DFT results

formula	system	method	remark	thermochemical threshold at 0 K [eV]
gas-phase dissociative ionization e⁻ + Ru(cod)(CO)3 → Ru(cod)(CO)2 + CO⁺ + 2 e⁻	cod: 1,5-cyclooctadiene	PBE0-D3(BJ)//ωB97X-D3(BJ)	not checked against measurements	15.51